- isolated neutral Rb–Sn atom pair, lowest potential curve found, separated-atom asymptote set to zero: scalar-relativistic LDA (remark: not checked against measurements) interatomic potential at 0.7 Å 930.5 eV, interatomic potential at 0.8 Å 564.2 eV, interatomic potential at 0.9 Å 348.2 eV, interatomic potential at 1 Å 222.9 eV, interatomic potential at 1.1 Å 147.7 eV, interatomic potential at 1.2 Å 100.3 eV
- isolated neutral Al–Ca atom pair, lowest potential curve found, separated-atom asymptote set to zero: scalar-relativistic LDA (remark: not checked against measurements) interatomic potential at 1 Å 77.00 eV, interatomic potential at 1.1 Å 51.59 eV, interatomic potential at 1.2 Å 34.27 eV, interatomic potential at 1.3 Å 23.06 eV, interatomic potential at 1.4 Å 15.83 eV, interatomic potential at 1.5 Å 11.10 eV
- isolated neutral S–Rh atom pair, lowest potential curve found, separated-atom asymptote set to zero: scalar-relativistic MP2 (remark: not checked against measurements) interatomic potential at 0.7 Å 456.9 eV, interatomic potential at 0.8 Å 280.4 eV, interatomic potential at 0.9 Å 167.1 eV, interatomic potential at 1 Å 98.94 eV, interatomic potential at 1.1 Å 58.53 eV, interatomic potential at 1.2 Å 34.20 eV
- isolated neutral Pt–Pt diatomic system, lowest potential curve found, separated-atom asymptote set to zero: scalar-relativistic PBE0 (remark: not checked against measurements; lacks spin-orbit coupling, which matters here) interatomic potential at 2 Å -1.172 eV, interatomic potential at 2.2 Å -2.751 eV
- isolated neutral N–Tl atom pair, lowest potential curve found, separated-atom asymptote set to zero: scalar-relativistic CCSD(T) (remark: not checked against measurements; lacks spin-orbit coupling, which matters here) interatomic potential at 1.4 Å 8.151 eV, interatomic potential at 1.5 Å 4.338 eV, interatomic potential at 1.6 Å 2.078 eV, interatomic potential at 1.8 Å -0.114 eV, interatomic potential at 2 Å -1.071 eV
- isolated neutral Xe–Ba atom pair, lowest potential curve found, separated-atom asymptote set to zero: scalar-relativistic ωB97M-V (remark: not checked against measurements) interatomic potential at 0.8 Å 822.6 eV, interatomic potential at 0.9 Å 535.9 eV, interatomic potential at 1 Å 358.8 eV, interatomic potential at 1.1 Å 249.2 eV, interatomic potential at 1.2 Å 178.3 eV, interatomic potential at 1.3 Å 130.0 eV
- an isolated pair of neutral B and Sb atoms, lowest electronic state found, relative to the separate atoms: scalar-relativistic LDA (remark: not checked against measurements) interatomic potential at 1.5 Å 1.325 eV, interatomic potential at 1.6 Å -0.876 eV, interatomic potential at 1.8 Å -2.856 eV, interatomic potential at 2 Å -3.485 eV
- an isolated pair of neutral Mg and Tc atoms, lowest electronic state found, relative to the separate atoms: scalar-relativistic r2SCAN (remark: not checked against measurements) interatomic potential at 0.5 Å 1016.2 eV, interatomic potential at 0.6 Å 564.8 eV, interatomic potential at 0.7 Å 340.6 eV, interatomic potential at 0.8 Å 217.8 eV
- isolated neutral He–Ni atom pair, lowest potential curve found, separated-atom asymptote set to zero: scalar-relativistic ωB97M-V (remark: not checked against measurements) interatomic potential at 2 Å 0.286 eV, interatomic potential at 2.2 Å 0.212 eV, interatomic potential at 2.4 Å 0.160 eV, interatomic potential at 2.6 Å 0.117 eV, interatomic potential at 2.8 Å 0.072 eV
- isolated neutral Mg–S atom pair, lowest potential curve found, separated-atom asymptote set to zero: scalar-relativistic MP2 (remark: not checked against measurements) interatomic potential at 0.4 Å 935.4 eV, interatomic potential at 0.45 Å 720.1 eV, interatomic potential at 0.5 Å 539.1 eV, interatomic potential at 0.6 Å 301.7 eV, interatomic potential at 0.7 Å 178.0 eV, interatomic potential at 0.8 Å 111.0 eV
- isolated neutral Mg–K atom pair, lowest potential curve found, separated-atom asymptote set to zero: scalar-relativistic CCSD(T) (remark: not checked against measurements) interatomic potential at 1.5 Å 13.30 eV, interatomic potential at 1.6 Å 9.949 eV, interatomic potential at 1.8 Å 6.018 eV, interatomic potential at 2 Å 3.938 eV, interatomic potential at 2.2 Å 2.653 eV, interatomic potential at 2.4 Å 1.725 eV
- isolated neutral Ne–La atom pair, lowest potential curve found, separated-atom asymptote set to zero: scalar-relativistic PBE0 (remark: not checked against measurements) interatomic potential at 1.8 Å 4.310 eV, interatomic potential at 2 Å 2.058 eV, interatomic potential at 2.2 Å 0.931 eV, interatomic potential at 2.4 Å 0.441 eV, interatomic potential at 2.6 Å 0.232 eV, interatomic potential at 2.8 Å 0.137 eV
- an isolated pair of neutral H and W atoms, lowest electronic state found, relative to the separate atoms: scalar-relativistic CCSD(T) (remark: not checked against measurements; lacks spin-orbit coupling, which matters here; less sure, as one determinant describes the pair poorly) interatomic potential at 0.45 Å 175.7 eV
- isolated neutral B–Hg atom pair, lowest potential curve found, separated-atom asymptote set to zero: scalar-relativistic CCSD(T) (remark: not checked against measurements) interatomic potential at 1.8 Å 1.080 eV, interatomic potential at 2 Å 0.197 eV, interatomic potential at 2.2 Å -0.093 eV
- isolated neutral Mo–Rh atom pair, lowest potential curve found, separated-atom asymptote set to zero: scalar-relativistic Hartree-Fock (remark: not checked against measurements) interatomic potential at 0.3 Å 11133.1 eV, interatomic potential at 0.35 Å 7640.0 eV, interatomic potential at 0.4 Å 5324.5 eV, interatomic potential at 0.45 Å 3751.7 eV, interatomic potential at 0.5 Å 2731.4 eV, interatomic potential at 0.6 Å 1556.7 eV
- isolated neutral Ni–Ge atom pair, lowest potential curve found, separated-atom asymptote set to zero: scalar-relativistic PBE0 (remark: not checked against measurements) interatomic potential at 2 Å -2.045 eV